We ran DFT (r2SCAN) on CaNiAsH2 (P-6m2) and found that its mass density is 4.71 g/cm^3, its energy relative to competing phases is 40 meV/atom, its cohesive energy per atom is 3.41 eV atom⁻¹ and its D(EF) is 0.24 per eV per atom.
We ran DFT (r2SCAN) on RhCdH3 (Pm-3m) and found that its formation energy from the elements is -0.01 eV atom⁻¹.
When SrAlSiH (P3m1) is calculated with r²SCAN+rVV10, averaged at 300 K, the average hole effective mass is 0.66 m_e.
We ran DFT (LDA) on ordered Hf0.5Zr0.5N (R-3m) (compare: structure) and found that its DFT-LDA atomic volume is 11.37 A^3/atom and its LDA formation energy is -2.132 eV atom⁻¹.